Within r²SCAN, SnHf3 (Cmcm, #63) is found to have a mass density of 12.65 g/cc, a ΔE vs. competing phases of 35 meV/atom, a cohesive energy of 5.84 eV/atom and an electronic DOS g(E_F) of 0.66 per eV per atom. Within r²SCAN, Mg2InN (P63/mmc) is found to have a mass density of 4.34 g/cc, a ΔE vs. competing phases of 52 meV/atom, a cohesive energy of 3.22 eV/atom and an electronic DOS g(E_F) of 0.26 per eV per atom. SrTe2 (I4/mcm, #140) was studied in r²SCAN, where its mass density equals 5.39 g/cc, its ΔE vs. competing phases equals 22 meV/atom and its cohesive energy equals 3.45 eV/atom. RhNb5Ta6 (Immm, #71) was studied in GGA-PBEsol, where its mass density equals 13.33 g/cc, its ΔE vs. competing phases equals 14 meV/atom and its electronic DOS g(E_F) equals 0.95 per eV per atom.